Simulation summary

CGeOSSi (Cc)
functional: r2SCAN0
remark: doubtful: it includes the strain energy of another functional's geometry
energy relative to the composition-weighted average of Ge2COS and Si2COS in their Cc forms: 5.965 meV atom⁻¹